Computed values

1. clean (0001) surface of ruthenium, reaction [C4H9S]* + TiI4 → I* + [C4H9S]TiI3 at a full inhibitor layer of butanethiol (bound by BuSH → C4H9S* + ½ H2; 5.7 per nm²), A = 1.57 nm² per cell: r²SCAN+rVV10 (remark: an inhibitor lifts off the surface, over an unknown barrier; includes a rearrangement of the surface) r‡(Ti–S) for the reacting atoms 2.25 Å, r‡(Ti–I) for the reacting atoms 3.46 Å, r‡(I–Ru) for the reacting atoms 3.18 Å